NbFe4Pt (F-43m)
functional: r2SCAN meta-GGA
log moment slope with log volume: 0.88
hydrostatic bulk modulus: 199 GPa

cubic Cu₆Ba₄F₁₉ (I23)
functional: r2SCAN meta-GGA
log moment slope with log volume: -0.01
hydrostatic bulk modulus: 67.6 GPa

Sc2FeZn3 (R-3m)
functional: r2SCAN meta-GGA
log moment slope with log volume: 0.57
hydrostatic bulk modulus: 93.8 GPa

tetragonal AlSc (P4/mmm)
functional: r2SCAN meta-GGA
log moment slope with log volume: 0.93
hydrostatic bulk modulus: 81.1 GPa